[hybrid DFT (HSE06)] tetragonal ordered Hg0.5Zn0.5Te(100) (P-4m2, #115), half a layer of ZnTe termination above HgTe, from the bulk band edges: ionization potential (IP) = 5.53 eV
[hybrid DFT (HSE06)] trigonal Mn2TiS6(0001) (P-3m1, #164), S termination above Ti, from the bulk band edges: ionization potential (IP) = 6.04 eV